DFT results

formula, space group, system, theory, remark, heat of formation [eV/atom], measured
Ti₂Rh₅Cu₂Al₅, #99, -, GGA-PBEsol, -, -0.78, -
As₂SSeBr₂, #11, -, DFT-LDA, doubtful: it includes the strain energy of another functional's geometry, -0.48, -
NiCu, #129, -, PET-OMat-S (machine-learned potential), -, 0.01, -
MnBi₂S₂Te₂, #160, -, rev-vdW-DF2, -, -0.28, -
ordered Cd₀.₇₅Zn₀.₂₅Se₀.₅Te₀.₅, #8, -, GGA-PBE, -, -0.53, -
Na₂CO₃, #12, -, r2SCAN meta-GGA, doubtful: it includes the strain energy of another functional's geometry, -1.90, "formation enthalpy = -1130.7 kJ/mol, or -1.9531 eV/atom (298.15 K)"
Cd₂Hg₃ZnTe₆, #8, -, GGA-PBE, doubtful: it includes the strain energy of another functional's geometry, -0.26, -
GeIn₂Te₄, #160, "isolated sheet, 1 layer", r²SCAN+rVV10, -, -0.24, -
ordered Sn₀.₅Ge₀.₅Sc₂Te₄, #21, -, WC, -, -0.85, -
SnO, #31, "isolated sheet, 1 layer", MACE-MPA-0 (machine-learned potential), doubtful: it includes the strain energy of another functional's geometry, -1.30, -
Sc₂Al₂SiO₈, #8, -, SevenNet-0 (machine-learned potential), -, -3.03, -
AgTe3, Im-3m, -, GGA-PBE, doubtful: it includes the strain energy of another functional's geometry, 0.00, -